r2SCAN+rVV10 run on AuSiTe (Pnma) finished: formation energy from the elements = 0.02 eV per atom
r2SCAN shifted to the HSE06 gap with spin–orbit coupling run on monoclinic KBiP4O12 (No. 14) finished: refractive index at 589 nm nearly normal to the ab plane = 1.70, nb(589 nm) = 1.72, refractive index at 589 nm in a direction 10° from the a axis = 1.72
r2SCAN+rVV10 run on monoclinic C8H14N18 (No. 14) finished: average net Bader charge per C atom = 0.66 e, average net Bader charge per H atom = 0.24 e, average net Bader charge per N atom = -0.48 e
DFT (r2SCAN) run on trigonal Ra3In2UO9 (No. 164) finished: formation energy from the elements = -2.78 eV per atom